When rhombohedral Li2CsSb [R-3m] is calculated with MACE-MPA-0+D3(BJ) (machine-learned potential), the volume is 31 Å^3/atom.
We ran PET-OMat-S (machine-learned potential) on monoclinic RhTeS2 [C2/m] (biaxially strained by +1.6% in the (001) plane) and found that its lowest zone-center optical phonon frequency (negative if imaginary) is 47.41 1/cm.
When CaCuAl4Ge2 [R-3m] (on the lattice of CaAuAl4Ge2) is calculated with r2SCAN, the mean distance to the closest neighbouring atom is 2.608 Å and the average Cu-site bond length (8 nearest neighbors) is 2.533 Å.
We ran revM06 on hexagonal CaSiTeO6 [P-6c2] (+4.5% [0001] uniaxial strain) and found that its calculated minimum direct band gap is 7.669 eV.
We ran vdW-DF-cx on monoclinic ordered Ge0.5Sn0.5Te0.5Se0.5 [Cm] and found that its m_e* is 0.16 m₀.
We ran PET-OMAD-S (machine-learned potential) on cubic Ag3AsO4 [P-43n] (biaxially strained by +3% in the (001) plane) and found that its strain energy per atom is 5.530 meV per atom and its mean biaxial stress (tension positive) is 1.988 GPa.
We ran LDA on monoclinic Ta3Ge5As [C2] and found that its calculated band-gap energy is 0.0 eV.
We ran MACE-MPA-0 (machine-learned potential) on triclinic ordered AgAl0.5Ga0.5S1.5Te0.5 [P1] and found that its incompressibility is 47 GPa.